First-principles data

I1 O6 Rh1 Sr1 [P312] by GGA-PBEsol -> hole effective mass (harmonic mean over directions) 2.673 mₑ, G_VRH 45.87 GPa, modulus of elasticity (Hill average) 119.7 GPa, elastic constant C11 216.4 GPa, elastic constant C12 111.5 GPa
Hf1 N2 Nb1 [Pmm2] by HSE -> average DOS within approximately ±0.2 eV of the Fermi level 0.433 states/eV per atom, average vF 3.898 10⁵ m/s
Ag5 Au1 Ti2 [Cmmm] by r²SCAN -> average DOS within approximately ±0.4 eV of the Fermi level 0.667 states/eV per atom, spin polarisation near the Fermi level 35.38 %, highest Γ-point phonon frequency of the simulation cell 211.6 1/cm, maximum local spin moment 1.040 μ_B
LaZn4Ag2 [I4/mmm] by GGA-PBEsol -> formation energy -0.25 eV per atom